DFT-r2SCAN gives AgMg$_{2}$Ge$_{2}$ (P4/mbm, tetragonal) an interband ε2 (3 eV) of 17 and an interband ε2 (5 eV) of 5.5. DFT-r2SCAN predicts that NaTlB$_{2}$F$_{8}$ (P$\bar{3}$, trigonal) has a mean Bader charge (Na) of 0.92 e, a mean Bader charge (Tl) of 0.94 e, a mean Bader charge (B) of 2.52 e and a mean Bader charge (F) of -0.86 e. DFT-r2SCAN gives alpha-tungsten carbide a states at the Fermi level of 0.14 per eV per atom. DFT-r2SCAN gives IrNiWV (Pmmm, orthorhombic) a states at Fermi level with spin-orbit coupling of 0.55 per eV per atom and a cohesive energy with spin-orbit coupling of 6.07 eV/atom. DFT-r2SCAN gives TaPu$_{2}$Ce$_{3}$N$_{6}$ (C2/m, monoclinic) a magnetic moment of 0.02 μB/atom. DFT-r2SCAN gives ordered Hf$_{0.25}$Ti$_{0.75}$Si (Pm, monoclinic) a states at the Fermi level per eV per atom of its element (Hf 5d) of 0.26, a states at the Fermi level per eV per atom of its element (Ti 3d) of 0.44 and a states at the Fermi level per eV per atom of its element (Si 3p) of 0.045. DFT-r2SCAN gives Al$_{2}$Cu$_{3}$Zr (P6/mmm, hexagonal) (remark: metallic, and in good metals electrons carry most of the heat) a bulk over shear modulus of 1.62, a longitudinal sound speed of 6.21 km/s, a transverse sound speed of 3.61 km/s, a mean sound speed of 4.01 km/s, a Debye temperature of 488 K and a minimum lattice thermal conductivity of 1.2 W/(m K). r2SCAN+rVV10 gives HgAs$_{2}$ (P$\bar{3}$m1, trigonal) a mean Bader charge (Hg) of 0.00 e and a mean Bader charge (As) of 0.00 e.